DFT results

tetragonal MoCr7 (I4/mmm, #139), -2% biaxial strain in the (001) plane by r2SCAN meta-GGA => average DOS within approximately ±0.2 eV of the Fermi level 0.626 states/eV per atom, strain-induced change in total energy 17.74 meV/atom, direction-averaged in-plane stress σ_ip (positive for tension) -12.14 GPa